Calculated properties

r2SCAN+rVV10 run on Sn5Ge3O8 (P4mm, tetragonal), (001) in-plane biaxial strain of +1.5% (remark: doubtful: two programs disagree under rev-vdW-DF2) finished: hole mass (harmonic mean over directions) = 2.268 m_e
hybrid DFT (HSE06) run on MnNi7 (Im-3m, cubic) (remark: doubtful) finished: lowest optical phonon at the zone centre (negative if imaginary) = 94.93 cm⁻¹
r2SCAN+rVV10 run on SnS (P21/m) finished: electron effective mass = 0.21 electron masses; vs lab value: SnS (Pnma): electron mass = 0.45 m_e (density-of-states, approximate)
MS-B86bl run on SrCrF6 (Fm-3m, cubic) finished: density of states within about 0.2 eV of the Fermi level = 0.995 states/eV per atom, spin polarisation near the Fermi level = 100 %, largest spin moment on one atom = 1.989 μB